Simulation summary

1. reaction MoO2(acac)2(g) + 12/7 Al(CH3)3(g) → Mo(s) + 12/7 Al(acac)(CH3)2(g) + 2/7 Hacac(g) + 3/7 CHCCCH(g) + 2 H2O(g), Hacac: acetylacetone (enol), acac: acetylacetonate: optB88-vdW//rev-vdW-DF2 (remark: this method missed its lab check, putting depositions too far uphill) electronic contribution to the reaction energy -0.14 eV, reaction Gibbs energy at 200 °C with all gaseous species at partial pressures of 1 bar -1.15 eV, reaction Gibbs energy at 300 °C with all gaseous species at partial pressures of 1 bar -1.36 eV, reaction Gibbs energy at 400 °C with all gaseous species at partial pressures of 1 bar -1.57 eV